Formula & Symmetry & System & Functional & Remark & Result \\
\hline
AlSc2N3 & I4/mmm, tetragonal & +2.25% uniaxial strain along [001], other dimensions held & r²SCAN & - & energy relative to the unstrained structure 5.910 meV per atom; uniaxial stress σ (positive in tension) 8.005 GPa \\
stannite-type SnHgCu2Se4 & - & +0.5% uniaxial strain along [110] & GGA-PBEsol & - & energy relative to the unstrained structure 0.115 meV per atom; uniaxial stress σ (positive in tension) 0.305 GPa \\
3R-In2ZnS4 & - & +1% biaxial strain in the (0001) plane & rVV10 & - & energy relative to the unstrained structure 1.652 meV per atom; mean biaxial stress (tension positive) 1.089 GPa \\
chi-Co3W & - & -3% biaxial strain in the (10-10) plane & BEEF-vdW & doubtful & energy relative to the unstrained structure 38.18 meV per atom; mean biaxial stress (tension positive) -17.78 GPa \\